First-principles data

Compound; Space group; System; Method; Lowest static frequency in the superlattice at 300 K by SCPH in a learned potential [cm⁻¹]; Static frequency of the softest mode that doubles the cell at 300 K by SCPH in a learned potential [cm⁻¹]; Static frequency of the lowest optical mode at Γ, if it's polar, at 300 K by SCPH in a learned potential [cm⁻¹]; Anharmonicity σ at 300 K by SCPH in a learned potential; Vibrational free energy at 300 K by SCPH in a learned potential [meV per atom]; Temperature from which it is stable by SCPH in a learned potential [K]
LiCaI₃; R3c, No. 161; temperature: 300; PET-OMAD, anharmonic (SCPH) (on a structure that the potential relaxed and DFT didn't); 18; 25; 36; 0.38; -67.5; 0.0
Na₂Li₂Cu₂Se₃; I4mm, No. 107; temperature: 300; PET-MAD, anharmonic (SCPH), on a structure that the potential relaxed and DFT didn't; 17; 25; 36; 0.42; -28.2; 0.0